4H-carborundum, Ru interstitial defect, 4H polytype, charge -2, atom: Ru with 4 C at 2.09 to 2.11 Å and 6 Si at 2.26 to 2.28 Å, part of the defect | PBEsol ΔSCF on r²SCAN geometries (remark: such values missed their lab check, which had only other elements) | Ru 3d core-level binding energy shift relative to substitutional Ru on the Si site in charge state 0: -2.35 eV